Calculated properties

With r²SCAN, we obtain for orthorhombic ZnCoZr2 (Amm2, No. 38) a mean Bader charge (Zr) of 1.31 e, a mean Bader charge (Co) of -1.39 e and a mean Bader charge (Zn) of -1.24 e.

With r²SCAN, we obtain for orthorhombic Ga2RhZr (Cmcm, No. 63) a mean Bader charge (Zr) of 1.60 e, a mean Bader charge (Rh) of -1.31 e and a mean Bader charge (Ga) of -0.15 e.

Calculations on CaPd2Si2 (P4/nmm) with r²SCAN yield a mean Bader charge (Ca) of 1.42 e, a mean Bader charge (Pd) of -1.04 e and a mean Bader charge (Si) of 0.33 e.

With r²SCAN, we obtain for tetragonal IrCo2Zr5 (I4/mcm, No. 140) a mean Bader charge (Zr) of 1.26 e, a mean Bader charge (Co) of -1.71 e and a mean Bader charge (Ir) of -2.91 e.

With r2SCAN+rVV10, we obtain for monoclinic Mg(SCN)2·4H2O (P21/c, No. 14) a mean Bader charge (N) of -1.48 e, a mean Bader charge (H) of 0.61 e, a mean Bader charge (Mg) of 1.78 e, a mean Bader charge (C) of 0.59 e, a mean Bader charge (O) of -1.28 e and a mean Bader charge (S) of 0.11 e.

With r²SCAN, we obtain for monoclinic TiPb2F8 (C2/m, No. 12) a mean Bader charge (Pb) of 1.66 e, a mean Bader charge (Ti) of 2.55 e and a mean Bader charge (F) of -0.73 e.

Calculations on orthorhombic Ga3Co5 (Cmmm, No. 65) with r²SCAN yield a mean Bader charge (Co) of -0.17 e and a mean Bader charge (Ga) of 0.28 e.

With r²SCAN, we obtain for monoclinic ZnSr2O3 (C2/c, No. 15) a mean Bader charge (Sr) of 1.56 e, a mean Bader charge (Zn) of 1.16 e and a mean Bader charge (O) of -1.43 e.

Calculations on tetragonal ZnLa2RaS5 (I4/mcm, No. 140) with r2SCAN+rVV10 yield a mean Bader charge (Ra) of 1.55 e, a mean Bader charge (La) of 1.91 e, a mean Bader charge (Zn) of 0.93 e and a mean Bader charge (S) of -1.26 e.

With r2SCAN+rVV10, we obtain for orthorhombic SnLaSb2 (C2221, No. 20) a mean Bader charge (La) of 1.49 e, a mean Bader charge (Sn) of -0.01 e and a mean Bader charge (Sb) of -0.74 e.

Calculations on cubic Ru2Ga2Cu3CaO12 (Pn-3, No. 201) with r2SCAN+U yield a mean Bader charge (Ca) of 1.62 e, a mean Bader charge (Cu) of 1.22 e, a mean Bader charge (Ga) of 2.04 e, a mean Bader charge (Ru) of 2.12 e and a mean Bader charge (O) of -1.13 e.

With r²SCAN, we obtain for cubic Zn11Rh2 (I-43m, No. 217) a mean Bader charge (Rh) of -0.86 e and a mean Bader charge (Zn) of 0.16 e.

Calculations on triclinic C18H36F6N4NiO6S4 (P-1, No. 2) with r2SCAN+rVV10 yield a mean Bader charge (F) of -0.68 e.

With r²SCAN, we obtain for Zn4SeS3 (P-43m) a mean Bader charge (Zn) of 0.93 e, a mean Bader charge (Se) of -0.84 e and a mean Bader charge (S) of -0.96 e.

With r²SCAN, we obtain for tetragonal InPt2Sc2 (P4/mbm, No. 127) a mean Bader charge (Sc) of 1.66 e, a mean Bader charge (Pt) of -1.64 e and a mean Bader charge (In) of -0.04 e.

With r²SCAN, we obtain for monoclinic Al4Ir2La3 (C2/m, No. 12) a mean Bader charge (La) of 1.27 e, a mean Bader charge (Ir) of -2.98 e and a mean Bader charge (Al) of 0.53 e.

Calculations on SrBiTeO6 (P-31c) with r²SCAN yield a mean Bader charge (Sr) of 1.71 e, a mean Bader charge (Bi) of 2.22 e, a mean Bader charge (Te) of 3.39 e and a mean Bader charge (O) of -1.22 e.

With r2SCAN+rVV10, we obtain for orthorhombic C6H12Cl4Hg2N4 (Fddd, No. 70) a mean Bader charge (Hg) of 0.90 e, a mean Bader charge (C) of 0.60 e, a mean Bader charge (N) of -1.05 e, a mean Bader charge (H) of 0.07 e and a mean Bader charge (Cl) of -0.52 e.

Calculations on C11H4Cl2F3N5O3S4 (P-1) with r2SCAN+rVV10 yield a mean Bader charge (C) of 0.66 e, a mean Bader charge (H) of 0.11 e, a mean Bader charge (O) of -1.40 e, a mean Bader charge (N) of -1.29 e, a mean Bader charge (S) of 1.31 e and a mean Bader charge (Cl) of -0.16 e.

Calculations on monoclinic Rh2La5Ge5 (C2/m, No. 12) with r²SCAN yield a mean Bader charge (La) of 1.45 e, a mean Bader charge (Rh) of -1.05 e and a mean Bader charge (Ge) of -1.03 e.

Calculations on parawollastonite (calcium metasilicate) with r²SCAN yield a mean Bader charge (Ca) of 1.63 e, a mean Bader charge (Si) of 3.32 e and a mean Bader charge (O) of -1.65 e.

With r²SCAN, we obtain for tetragonal Pd14MnW (P4/mmm, No. 123) a mean Bader charge (W) of 1.22 e, a mean Bader charge (Mn) of 0.99 e and a mean Bader charge (Pd) of -0.16 e.

Calculations on Ag3In (I4/mmm) with r²SCAN yield a mean Bader charge (Ag) of -0.14 e and a mean Bader charge (In) of 0.43 e.

With r2SCAN+rVV10, we obtain for monoclinic C8H7KS2 (P21/c, No. 14) a mean Bader charge (K) of 0.83 e, a mean Bader charge (C) of -0.10 e, a mean Bader charge (H) of 0.05 e and a mean Bader charge (S) of -0.20 e.